Computed values

RPBE ΔSCF on r2SCAN+rVV10 geometries run on clean Mo(110), surface Mo atom (bonded to 10 Mo, and to C and Hf of the adsorbate; 0.1 Å above the adsorbate-free surface's top heavy atom) beside intact adsorbed Hf(MeCp)2Me(OMe), coverage 0.65 per nm² (remark: its lab check passed, but had no case like this; partly dissociated, with a bond stretched by over 18%; at best metastable, as a reacted form is lower) finished: core-level Mo 3d5/2 binding energy (from the Fermi level, calibrated to one measured line) = 227.70 eV, core-level Mo 3d5/2 binding-energy shift (relative to the substrate's own line) = -0.19 eV